DFT results

A sheet of W2MoS6 (+1.2% uniaxial strain along a shortest lattice vector) was studied in GFN1-xTB (tight binding), where its hole mass (harmonic mean over directions) equals 1.097 m_e, its energy relative to the unstrained cell equals 1.335 meV/atom and its uniaxial stress, positive in tension equals 1.157 N/m.